formula	case	method	remark	result
hydroxylated monoclinic HfO$_{2}$($\bar{1}$11) surface with terminal and bridging OH densities of 2.3 and 2.3 nm⁻², respectively	reaction O-Hf(NEtMe)3* → O-HfH(NEtMe)2* + MeN=CHMe (β-hydride elimination; following O-H* + Hf(NEtMe)4 → O-Hf(NEtMe)3* + HNEtMe; the grafted Hf is bonded to two O of the surface), 1.31 nm² surface cell	r²SCAN+rVV10	-	product-state bond length of the newly formed Hf–H bond 1.91 Å
Ga$_{2}$O$_{3}$ with an amorphous structure	O atom (bonded to 4 Ga; 2.77 Å from the defect) at interstitial H (charge -1; as H on metal; nearest metals Ga at 1.6 Å, Ga at 2.8 Å, Ga at 2.9 Å, Ga at 3.0 Å and Ga at 3.2 Å)	HSE06 on r²SCAN geometries	such values missed their lab check; a learned potential made the glass; usually not the lowest form at this charge	¹⁷O QCC (C_Q) 3.32 MHz
hydroxylated monoclinic ZrO2(001), with 7.5 bridging OH per nm²	Cl atom (in Cl3Hf; bonded to Hf, and to Zr of the surface; accepting an H bond from O) of the adsorbed product of the step O-H* + HfCl4 → O-HfCl3* + HCl, coverage 0.93 per nm²	r²SCAN on r²SCAN+rVV10 geometries	the product may have lower forms	ground-state partial charge on Cl from Bader analysis -0.67 e; Bader charge of Cl with the core hole (hole charge included) 0.04 e; increase in the adsorbate's Bader electron population with the core hole (an overestimate of the charge transfer) 0.20
formation of [Sn(NH$_{2}$OH)(OH)$_{4}$(H$_{2}$O)] and H$_{2}$O from [Sn(OH)$_{4}$(H$_{2}$O)$_{2}$] and NH$_{2}$OH in aqueous solution	ligand, in any protonation state: hydroxylamine	ωB97M-V/SMD//B3LYP-D4 with 12 explicit outer waters	not checked against measurements, and ωB97M-V/SMD's mean absolute error on binding constants is 1.8 log units	log K$_{eq}$ at 25 °C 0.9; ΔG°_rxn(25 °C) -5.0 kJ mol⁻¹